clean Si(001)-(2×1) under −3.0% biaxial strain, neutral S atom on Si's site, lateral cell area of 2.22 nm² | RPBE//r2SCAN+rVV10 (remark: r2SCAN+rVV10 missed its lab check; its electronic state is in doubt; may include the trapping of the dopant's carrier) | segregation energy to the 3rd atomic layer from the 9th, under a dimer row (negative = energetically favored) -1.00 eV | segregation energy from the ninth to the sixth atomic layer, negative if favourable -0.08 eV